We ran LAK on r2SCAN geometries on an O atom (bonded to 1 In and 2 Zn; 3.76 Å from the defect) at an O vacancy (charge +2; the missing O was bonded to 1 In, 1 Ga and 2 Zn; nearest metals Zn at 2.1 Å, Zn at 2.3 Å, In at 2.5 Å, Zn at 3.0 Å and Ga at 3.1 Å) in melt-quenched amorphous InGaZnO₄ (quench rate 3 K/ps) (remark: such values missed their lab check; a learned potential made the glass; includes a lasting rearrangement of the glass) and found that its C_Q (e²qQ/h) of ¹⁷O is 2.75 MHz.